First-principles data

We ran r2SCAN+rVV10 on rhombohedral Bi(0001) deposited on tetragonal Cr₅B₃(001) and found that its work per unit area to separate the interface into two free surfaces is 2.41 J m-2, its shortest interatomic distance across the interface is 2.61 Å and its contact potential difference is -0.30 eV.

When hexagonal Pt₂B(0001) deposited on scheelite-type CaZnF₄(101) is calculated with r2SCAN+rVV10 (remark: this method failed a lab check: work of separation), the work per unit area to separate the interface into two free surfaces is 1.10 J m-2.

We ran r2SCAN+rVV10 on orthorhombic BaPd(010) deposited on D88 Ti₅Si₃(101̄0) and found that its work per unit area to separate the interface into two free surfaces is 1.67 J m-2, its shortest interatomic distance across the interface is 2.56 Å and its contact potential difference is -1.61 eV.

We ran r2SCAN+rVV10 on mullite-type Bi₂Al₄O₉(001) deposited on tetragonal BaCu₂O₂(001) and found that its work per unit area to separate the interface into two free surfaces is 1.33 J m-2, its shortest interatomic distance across the interface is 1.90 Å and its interface dipole is -0.41 eV.

We ran r2SCAN+rVV10 on orthorhombic Ni₃B(010) deposited on tetragonal VNi₃(112) and found that its work per unit area to separate the interface into two free surfaces is 5.23 J m-2, its shortest interatomic distance across the interface is 2.36 Å and its contact potential difference is -0.19 eV.

When bcc Nb(110) deposited on rhombohedral CuGaO₂(011̄2) is calculated with r2SCAN+rVV10 (remark: this method failed a lab check: work of separation), the work per unit area to separate the interface into two free surfaces is 2.39 J m-2.

We ran r2SCAN+rVV10 on tetragonal CoSn₂(110) deposited on monoclinic CuNbO₃(021) (remark: this method failed a lab check: work of separation) and found that its work per unit area to separate the interface into two free surfaces is 0.78 J m-2.

When P63/mmc MoSe2(0001) on P-1 Ca2V2O7(001) is calculated with r2SCAN+rVV10, the work per unit area to separate the interface into two free surfaces is 0.35 J m-2, the shortest interatomic distance across the interface is 2.89 Å and the interface dipole is -0.05 eV.

We ran r2SCAN+rVV10 on Na(110) bonded to Ru-terminated RuSi(111) and found that its reversible work per unit area to separate the interface into two free surfaces is 1.48 J m-2, its metal–substrate work of adhesion Wa (not exceeding 2σ_metal) is 0.53 J m-2, its contact angle is 0 degrees and its interface distance d_int is 2.02 Å.

We ran r2SCAN+rVV10 on orthorhombic Ta₃N₅(001) deposited on TiO₂(101) [I4₁/amd] and found that its work per unit area to separate the interface into two free surfaces is 1.71 J m-2, its shortest interatomic distance across the interface is 2.06 Å and its interface dipole is -1.02 eV.

We ran r2SCAN+rVV10 on Al(111) bonded to YOF(0001) (remark: this method failed a lab check: a work of adhesion's change between two substrates) and found that its reversible work per unit area to separate the interface into two free surfaces is 0.30 J m-2, its metal–substrate work of adhesion Wa (not exceeding 2σ_metal) is 0.30 J m-2 and its contact angle is 135 degrees.

We ran r2SCAN+rVV10 on face-centered cubic Ag(100) deposited on tetragonal Ti₅Si₄(001) and found that its work per unit area to separate the interface into two free surfaces is 2.47 J m-2, its shortest interatomic distance across the interface is 2.52 Å and its contact potential difference is 0.64 eV.

We ran r2SCAN+rVV10 on hexagonal NbAu₂(101̄0) deposited on tetragonal MoO₂(100) and found that its work per unit area to separate the interface into two free surfaces is 3.18 J m-2, its shortest interatomic distance across the interface is 1.92 Å and its contact potential difference is -2.25 eV.

When I4/mmm VNi3(101) on Pnma CuSbS2(001) is calculated with r2SCAN+rVV10 (remark: this method failed a lab check: work of separation), the work per unit area to separate the interface into two free surfaces is 3.12 J m-2.

We ran r2SCAN+rVV10 on PbFCl-type LaSF(001) deposited on rhombohedral RbSmS₂(101̄1) and found that its work per unit area to separate the interface into two free surfaces is 0.42 J m-2, its shortest interatomic distance across the interface is 2.90 Å and its interface dipole is 1.64 eV.

When orthorhombic CsO(011) deposited on trigonal CaMg₂Sb₂(0001) is calculated with r2SCAN+rVV10, the work per unit area to separate the interface into two free surfaces is 0.44 J m-2, the shortest interatomic distance across the interface is 2.01 Å and the interface dipole is -2.12 eV.